{"compound": "polar orthorhombic (Pca21) Hf0.5Zr0.5O2 with Ca on 3.12% of the cation sites and compensating vacancies on 1.56% of the O sites", "system": "(111) film at -3% biaxial strain, one quasi-random Zr16Hf15CaO63 cell, uniform polarization reversal through the tetragonal structure", "method": "r2SCAN+rVV10", "remark": "not checked against measurements", "switching barrier [meV per formula unit]": 36.6, "energy of the reversed state relative to the start, with the dopants left in place [meV per formula unit]": 28.0, "spontaneous polarization (half the charge switched along c) [μC/cm²]": 51.9, "spontaneous polarization (normal to the film) [μC/cm²]": 31.3}
{"compound": "polar o-Hf0.5Zr0.5O2 with 9.38% of the cations replaced by Ti", "system": "stress-free, single Zr15Hf14Ti3O64 special quasirandom structure, collective polarization reversal through the Pbcm intermediate with oxygen crossing the cation planes", "method": "r2SCAN meta-GGA", "remark": "not checked against measurements", "switching barrier [meV per formula unit]": 145.8, "energy of the reversed state relative to the start, with the dopants left in place [meV per formula unit]": 1.4, "spontaneous polarization (half the charge switched along c) [μC/cm²]": 74.9}
{"compound": "Mg/Zr co-substituted wurtzite GaN with cation-site fractions of 4.17% Mg and 4.17% Zr", "system": "cell relaxed to zero stress, single Ga44Mg2Zr2N48 SQS, lowest-energy polarization inversion path found with no imposed uniformity, 48 f.u.", "method": "DFT (PBEsol)", "remark": "not checked against measurements", "switching barrier [meV per formula unit]": 107.0}
{"compound": "polar orthorhombic HfO2 (space group 29) with cation-site Ca at 3.12% and compensating O vacancies on 1.56% of the O sublattice", "system": "(111)-oriented film at -2% epitaxial strain, biaxial, one Hf31CaO63 special quasirandom structure, uniform switching through the Pbcm phase, oxygen ions passing through the cation planes", "method": "r2SCAN meta-GGA", "remark": "not checked against measurements", "switching barrier [meV per formula unit]": 162.4, "energy of the reversed state relative to the start, with the dopants left in place [meV per formula unit]": 0.7, "spontaneous polarization (half the charge switched along c) [μC/cm²]": 66.2}